Computed values

SevenNet-l3i5 (machine-learned potential) gives a sheet of Pb8S4TeSe3 an energy of mixing from Pb2SSe and Pb2STe as such sheets of -0.945 meV/atom.